First-principles data

- GaAl3N4 in Pm, Pd on Ga's site: the study of a defect (r2SCAN, against HSE06's band edges) defect's formation energy in mid-gap, under the growth that favours it 6.06 eV
- Sn3GeO8 in Immm, Mn on Sn's site: the study of a defect (r2SCAN, against HSE06's band edges) defect's formation energy in mid-gap, under the growth that favours it 0.22 eV
- MgZrO$_{3}$ (magnesium zirconium trioxide) in No. 161, Sc$_{\mathrm{Zr}}$: the study of a defect (r2SCAN, against HSE06's band edges, with one trapped carrier's self-interaction removed) defect's formation energy in mid-gap, under the growth that favours it -0.15 eV
- ordered Sc$_{0.25}$Al$_{0.75}$N in No. 38, Ni$_{\mathrm{Al}}$: the study of a defect (r2SCAN, against HSE06's band edges) defect's formation energy in mid-gap, under the growth that favours it 2.55 eV
- CdCuAgGeSe$_{4}$ in No. 82, Li$_{\mathrm{i}}$: the study of a defect (r2SCAN, against HSE06's band edges) defect's formation energy in mid-gap, under the growth that favours it 0.58 eV, interstitial's formation energy in mid-gap, from its element -1.51 eV
- ordered Ta$_{0.5}$Nb$_{0.5}$O$_{2}$ in No. 12, Li$_{\mathrm{i}}$: the study of a defect (r2SCAN, against HSE06's band edges) defect's formation energy in mid-gap, under the growth that favours it 1.55 eV, interstitial's formation energy in mid-gap, from its element -0.56 eV
- Mg$_{2}$CdSe$_{3}$ (magnesium cadmium selenide) in No. 9, N$_{\mathrm{i}}$: the study of a defect (r2SCAN+rVV10, against HSE06's band edges) defect's formation energy in mid-gap, under the growth that favours it 4.05 eV, interstitial's formation energy in mid-gap, from its element 3.02 eV
- guanajuatite (dibismuth triselenide), Cu$_{\mathrm{Bi}}$: the study of a defect (r2SCAN+rVV10, against HSE06's band edges, with one trapped carrier's self-interaction removed) defect's formation energy in mid-gap, under the growth that favours it 0.79 eV, defect's formation energy in mid-gap on its cheapest site, under the growth that favours it 0.79 eV
- Zn3WN4 in Pmn21, Ge on N's site: the study of a defect (r2SCAN, against HSE06's band edges) defect's formation energy in mid-gap, under the growth that favours it 3.82 eV, defect's formation energy in mid-gap on its cheapest site, under the growth that favours it 3.82 eV
- In$_{4}$GeS$_{4}$ in No. 205, P$_{\mathrm{Ge}}$: the study of a defect (r2SCAN, against HSE06's band edges) defect's formation energy in mid-gap, under the growth that favours it -0.15 eV
- ordered Ge$_{0.25}$Si$_{0.75}$ in No. 115, H$_{\mathrm{i}}$: the study of a defect (r2SCAN, against HSE06's band edges) defect's formation energy in mid-gap, under the growth that favours it 2.08 eV
- Cu$_{4}$Mo$_{5}$O$_{17}$ (copper molybdenum oxide) in No. 2, N$_{\mathrm{O}}$: the study of a defect (r2SCAN, against HSE06's band edges) defect's formation energy in mid-gap, under the growth that favours it 2.58 eV
- Al$_{2}$SnO$_{4}$ (aluminum tin oxide) in No. 40, Cl$_{\mathrm{i}}$: the study of a defect (r2SCAN, against HSE06's band edges, with one trapped carrier's self-interaction removed) defect's formation energy in mid-gap, under the growth that favours it 1.79 eV, interstitial's formation energy in mid-gap, from its element 0.07 eV
- ScSe2 in C2/m, interstitial C: the study of a defect (r2SCAN, against HSE06's band edges) defect's formation energy in mid-gap, under the growth that favours it 3.31 eV, interstitial's formation energy in mid-gap, from its element 3.31 eV
- Sr$_{4}$Bi$_{2}$O (strontium bismuth oxide) in No. 107, Lu$_{\mathrm{Sr}}$: the study of a defect (r2SCAN+rVV10, against HSE06's band edges) defect's formation energy in mid-gap, under the growth that favours it 0.35 eV, defect's formation energy in mid-gap on its cheapest site, under the growth that favours it 0.35 eV
- MgAs2 in I4122, Fe on As's site: the study of a defect (r2SCAN, against HSE06's band edges) defect's formation energy in mid-gap, under the growth that favours it 2.54 eV
- La$_{6}$WO$_{12}$ (lanthanum tungsten oxide) in No. 148, N$_{\mathrm{i}}$: the study of a defect (r2SCAN, against HSE06's band edges) defect's formation energy in mid-gap, under the growth that favours it 4.13 eV, interstitial's formation energy in mid-gap, from its element 3.10 eV
- rutile tin(IV) oxide in No. 136, N$_{\mathrm{i}}$: the study of a defect (r2SCAN, against HSE06's band edges) defect's formation energy in mid-gap, under the growth that favours it 6.08 eV, interstitial's formation energy in mid-gap, from its element 5.05 eV
- GaNb$_{3}$O$_{9}$ (gallium niobium oxide) in No. 26, Cu$_{\mathrm{i}}$: the study of a defect (r2SCAN, against HSE06's band edges) defect's formation energy in mid-gap, under the growth that favours it -0.85 eV, interstitial's formation energy in mid-gap, from its element -0.85 eV
- ordered Mg$_{0.5}$Zn$_{0.5}$SiAs$_{2}$ in No. 82, Ag$_{\mathrm{Zn}}$: the study of a defect (r2SCAN, against HSE06's band edges, with one trapped carrier's self-interaction removed) defect's formation energy in mid-gap, under the growth that favours it 0.32 eV
- GeO (germanous oxide) in No. 19, Ga$_{\mathrm{i}}$: the study of a defect (r2SCAN, against HSE06's band edges) defect's formation energy in mid-gap, under the growth that favours it 3.04 eV, interstitial's formation energy in mid-gap, from its element 1.92 eV
- beta-GeS2 in P21/c, B on Ge's site: the study of a defect (r2SCAN+rVV10, against HSE06's band edges, with one trapped carrier's self-interaction removed) defect's formation energy in mid-gap, under the growth that favours it 0.52 eV
- orthorhombic copper cadmium germanium sulfide, In$_{\mathrm{Cd}}$: the study of a defect (r2SCAN, against HSE06's band edges) defect's formation energy in mid-gap, under the growth that favours it 0.46 eV
- ordered ZnSnSb$_{1.5}$As$_{0.5}$ in No. 5, Al$_{\mathrm{Sn}}$: the study of a defect (r2SCAN+rVV10, against HSE06's band edges) defect's formation energy in mid-gap, under the growth that favours it 0.28 eV